formula; space group; system; functional; remark; result
bare InAs(110); -; "band of the rock of CH3 bonded to N (the lower in wavenumber of 2 such; 3 modes per cell) at the reacting site after the step SiMe3(NMe2) → SiMe3* + NMe2*, 1.6 nm² cell"; r2SCAN+rVV10; the product may have lower forms; "harmonic wavenumber (intensity-weighted mean) 1115 cm-1; harmonic wavenumber with D in place of H 887 cm-1"
OH-terminated amorphous InGaZnO4 (6.9 OH nm⁻²); -; "band of the rock of CH3 bonded to Sn (the higher in wavenumber of 2 such; 2 modes per cell) at the reacting site after the step O-SnMe3* + H2O → O-SnMe2(OH)* + CH4 (earlier: SnMe4 binds at O-H and loses Me as CH4), slab model with a cell area of 1.2 nm²"; rev-vdW-DF2; "such values missed their lab check in r2SCAN+rVV10; one small patch, and a learned potential made the glass; the product may have lower forms"; harmonic wavenumber (intensity-weighted mean) 795 cm-1
(0001) surface of β-Si3N4 bearing 6.0 NH2 and 6.0 NH per square nanometer; -; "band of the bend of CH bonded to two C and Ru (mixed with the C-C stretch of CH bonded to two C and Ru; the highest in wavenumber of 7 such; 2 modes per cell) at the reacting site after the step Ru(chd)(CO)3 → Ru(chd)(CO)2* + CO (chd = 1,3-cyclohexadiene), slab model with a cell area of 1.5 nm²"; r2SCAN+rVV10; "such values missed their lab check in r2SCAN+rVV10; the product may have lower forms"; "harmonic wavenumber (intensity-weighted mean) 1436 cm-1; harmonic wavenumber with D in place of H 1328 cm-1"
α-cristobalite SiO2(101) slab bearing 4.9 single silanols (≡Si-OH) per square nanometer of surface; -; "band of the Si-O stretch of OH bonded to Si (mixed with the bend of OH bonded to Si; motion of the slab's own bonds; 6 modes per cell) at the reacting site after the step O-SiMe3* + [AlMe2(OiPr)]2 → O-Al2Me3(OiPr)2* + SiMe4 (earlier: SiMe3(NMe2) binds at O-H and loses NMe2 as HNMe2), slab model with a cell area of 1.6 nm²"; DFT (PBEsol); "such values missed their lab check in r2SCAN+rVV10; the product may have lower forms"; harmonic wavenumber (intensity-weighted mean) 907 cm-1
H-terminated Ge(100)-(2×1) (one H per dimer atom); -; "band of the scissor of CH2 bonded to C and N (mixed with the antisymmetric deformation of CH3 bonded to N; one mode per cell) at the reacting site after the step Ge-H* + Hf(NEtMe)4 → Ge-NEtMe* + HfH(NEtMe)3, slab model with a cell area of 1.3 nm²"; rev-vdW-DF2; the product may have lower forms; harmonic wavenumber 1415 cm-1
clean monoclinic HfO2(-111) surface; -; band of the antisymmetric Mo-F stretch of F bonded to Hf and Mo (one mode per cell) at the reacting site after the step MoF6 → MoF5* + F*, slab model with a cell area of 1.3 nm²; rev-vdW-DF2; "such values missed their lab check in r2SCAN+rVV10; other bonds also changed, which the equation doesn't show; the product may have lower forms; less sure, as it couples to atoms that were held"; harmonic wavenumber 392 cm-1
wurtzite ZnO; P63mc; S on O's site, charge 0, C3v symmetry, local vibrational mode: the 2nd highest of 2, mainly a stretch of Zn-S, in a phonon gap; RPBE at r2SCAN's lattice; its lab check passed, but had no case like this; harmonic wavenumber 356 cm-1
clean Ru(0001); -; "band of the symmetric Ru-Si stretch of Si bonded to two C and three Ru (mixed with the motion of the slab's own bonds; one mode per cell) at the reacting site after the step SiMe3* → SiMe2* + Me* (earlier: SiMe3(NMe2) dissociates at its bond to NMe2), slab model with a cell area of 1.0 nm²"; r2SCAN+rVV10; "such values missed their lab check in r2SCAN+rVV10; the product may have lower forms"; "harmonic wavenumber 344 cm-1; harmonic wavenumber with D in place of H 317 cm-1"